We ran HSE06 on r2SCAN geometries on an O atom (bonded to 2 Ga and 2 Zn; to 2 Ga and 1 Zn without the defect; 2.58 Å from the defect) at interstitial H (charge -1; as H on metal; nearest metals Zn at 1.6 Å, Zn at 2.2 Å, Zn at 2.4 Å, Zn at 2.8 Å and Ga at 2.8 Å) in amorphous oxide of Ga and Zn in the atomic ratio 1:1 (remark: such values missed their lab check; a learned potential made the glass; usually not the lowest form at this charge; includes a lasting rearrangement of the glass) and found that its ¹⁷O quadrupole coupling constant (C_Q) is -4.81 MHz.

We ran HSE06 ΔSCF on r2SCAN+rVV10 geometries on a C atom (in C2H5Zn; bonded to 2 H, C and Zn) of reacted ZnEt2 (split into C2H5Zn (on Ge) and C2H5 (on Si)) on bare Si0.5Ge0.5(100), with buckled dimers (p(2×2)) (coverage 0.82 per nm²) (remark: its lab check passed, but had no case like this; one random arrangement of the alloy; other products may be lower) and found that its C 1s BE (vs. E<sub>vac</sub> of the adsorbate-free surface, one-point calibration to experiment) is 288.77 eV.

We ran r2SCAN+rVV10 on the reaction Si-CH3 + HBr → Si-Br + CH4 of one molecule with one Si-CH3 bond in organosilica glass (SiCOH) with equimolar CH3 and Si (model composition Si<sub>22</sub>C<sub>22</sub>O<sub>33</sub>H<sub>66</sub>) (in the product state for a single 1.84 Å bond selected for its low transition-state energy, attacked Si coordinated by 3 O and 1 C, leaving C by 3 H and 1 Si at 111°, 111° and 112° to that bond) (remark: the glass is a bond-switching model) and found that its distance between the attacked Si and the Br of the molecule is 2.21 Å.

We ran LAK ΔSCF on r2SCAN geometries on an O atom (neighbours Ga at 1.85 Å (which has 3 O), Ga at 1.86 Å (6 O), Zn at 1.99 Å (4 O); 3.16 Å from the defect) at an O vacancy holding one H (charge -1; as H on metal; the missing O was bonded to 2 Ga and 1 Zn; nearest metals Ga at 1.5 Å, Ga at 1.5 Å, Zn at 2.0 Å, Zn at 3.8 Å and In at 3.8 Å) in am-InGaZnO<sub>4</sub> (remark: not checked against measurements; a learned potential made the glass; metals trap two of the electrons, and in HSE06 such forms are almost never as stable as charge +1; without the cell's charged background, about 0.2 eV higher per unit of positive charge) and found that its O 1s binding energy relative to the average for oxygen in the defect-free film is -0.36 eV.

We ran PBEsol ΔSCF on r2SCAN+rVV10 geometries on a surface Zn atom (bonded to 3 O, and to C of the adsorbate; 1.0 Å below the adsorbate-free surface's top heavy atom) beside reacted ZnEt2 (split into C2H5Zn (on O) and C2H5 (on Zn)) on hydroxylated wurtzite ZnO(0001), with 5.6 bridging OH per nm² (coverage 0.92 per nm²) (remark: its lab check passed, but had no case like this; the slab has an unscreened polarization field; the slab's own field lowers the top's lines by roughly 0.2 eV against the substrate's; its calibration, in a metal, may not carry over; other products may be lower) and found that its Zn 2p3/2 BE (vs. E<sub>vac</sub> of the adsorbate-free surface, one-point calibration to experiment) is 1024.02 eV.

When the aqueous conversion of [TiCl3(OH)(H2O)2]⁻ (octahedral, doublet) to [TiCl3(OH)(H2O)]⁻ (trigonal bipyramidal, doublet) (mass-balanced with liquid-phase water) is calculated with r2SCAN-D4/SMD//B3LYP-D4 with no outer waters (remark: not checked against measurements), the change in standard Gibbs free energy at 25 °C is 8.8 kJ mol⁻¹.

When the reaction Zr(CH3)2Cp2* → Zr(CH2)(CH3)Cp2* + H* on Si-terminated ZrSi2(021) (axes c < a < b) is calculated with harmonic transition-state theory on r2SCAN+rVV10//rev-vdW-DF2 (remark: the same calculation in rev-vdW-DF2 missed its lab check on barriers), the 200 °C forward rate constant, log10(k/s⁻¹) is 6.2, the 300 °C forward rate constant, log10(k/s⁻¹) is 7.3, the 400 °C forward rate constant, log10(k/s⁻¹) is 8.0, the log10 k<sub>b</sub> (s⁻¹ per site, unit coverages) at 300 °C is -1.9 and the common logarithm of the reaction probability per molecule striking the surface from the gas at 300 °C is -0.1.

When Li on Ga's site next to Sn on Ga's site in beta-Ga2O3 [C2/m] (charge 0, spin 1/2, on the Ga site with 6 O at a mean 2.00 Å and the Ga site with 6 O at a mean 2.00 Å, about C1 symmetry, nucleus: Ga with 6 O at 1.93 to 2.05 Å, 2.05 Å from the atom with the most spin) is calculated with PBEsol on HSE06 geometries, the ⁶⁹Ga quadrupole coupling constant is 13.8 MHz and the local spin population from Voronoi analysis is -0.005 electrons.

When a surface O atom (bonded to 2 Hf; accepting an H bond from N; 0.1 Å below the adsorbate-free surface's top heavy atom) beside reacted Zr(NMe2)4 (turned into C8H26N4Zr (with H2 from the slab, on O)) on hydroxylated m-HfO<sub>2</sub>(001) slab with 7.6 bridge-bonded OH per nm² of surface (adsorbate coverage of 0.95 per nm²) is calculated with r2SCAN ΔSCF on r2SCAN+rVV10 geometries (remark: its lab check passed, but had no case like this; other products may be lower), the O 1s BE (vs. E<sub>vac</sub> of the adsorbate-free surface, one-point calibration to experiment) is 534.17 eV, the O 1s BE shift from the substrate signal is -1.14 eV, the ΔBE_initial(O 1s) vs. substrate peak is -1.12 eV and the O 1s final-state shift vs. the substrate line is -0.02 eV.

When a surface Si atom (bonded to 3 N, and to Cl of the adsorbate; 0.4 Å above the adsorbate-free surface's top heavy atom) beside reacted SiH2Cl2 (split into ClH2Si (on N) and Cl (on Si)) on bare β-Si<sub>3</sub>N<sub>4</sub> (10-10) surface (adsorbate coverage of 0.76 per nm²) is calculated with r2SCAN ΔSCF on r2SCAN+rVV10 geometries (remark: its lab check passed, but had no case like this; other products may be lower), the Si 2p3/2 BE (vs. E<sub>vac</sub> of the adsorbate-free surface, one-point calibration to experiment) is 108.10 eV, the Si 2p3/2 BE shift from the substrate signal is 0.71 eV, the ΔBE_initial(Si 2p3/2) vs. substrate peak is 0.60 eV and the Si 2p3/2 final-state shift vs. the substrate line is 0.11 eV.

When the reaction CH3CH2I* → C2H5* + I* on Ru(0001) precovered with 2.9 tmm per nm² (1.02 nm² cell, tmm: trimethylenemethane) is calculated with optB88-vdW//rev-vdW-DF2 (remark: not checked against measurements), the Δ<sub>r</sub>E for separately adsorbed species is -1.15 eV.

When Zr-doped layered hexagonal Al<sub>0.75</sub>Sc<sub>0.25</sub>N with charge-compensating cation vacancies (Zr on 6.25%, vacancies on 2.08% of cation sites), layers held flat (film constrained in plane to the (0001) net of the wurtzite phase, equibiaxial strain 0%, alloy modeled by one Al<sub>32</sub>Sc<sub>12</sub>Zr<sub>3</sub>N<sub>48</sub> SQS) is calculated with PBEsol (remark: not checked against measurements), the energy relative to the wurtzite film is 158.6 meV per formula unit.